Simulation summary

crystal  functional  calculated band gap [eV]
α-NaS  PBEsol0  2.57